r²SCAN+rVV10 predicts that TaCsS3 [P63mc, hexagonal] has a density ρ of 4.95 g/cm3, an energy above the lowest-energy combination of other phases of 13 meV atom⁻¹ and a cohesive energy of 5.03 eV atom⁻¹.
r²SCAN+rVV10 predicts that Nd5AlSe4 [I4/m] has an elongation of the equilibrium crystal habit of 1.03, an ECS flatness of 1, a weighted surface energy of the Wulff shape of 0.79 J/m², a formation energy at a particle size of 5 nm of -1.612 eV atom⁻¹, a sphericity of the Wulff shape of 0.83 and an A({001})/A_total from the Wulff construction of 33.8 %.